Computed values

Calculations on zinc-blende AlAs (+1.5% shear, axes [001] and [110]) with HSE06 yield a theoretical VBM–CBM gap of 2.05 eV. Experimentally, unstrained AlAs (zinc blende, F-43m) has a band gap of 2.2 eV (300 K). Calculations on RbKSrCaSb2 (Pmm2) with HSE06 yield a theoretical VBM–CBM gap of 1.95 eV.